Calculated properties

PaLa6O12 (R-3, rhombohedral)
functional: DFT (r2SCAN)
magnetization M: 0.1 μB/atom

Al4YN5 (R3m, rhombohedral)
functional: DFT (r2SCAN)
modulus of elasticity in shear: 108 GPa
E-modulus: 270 GPa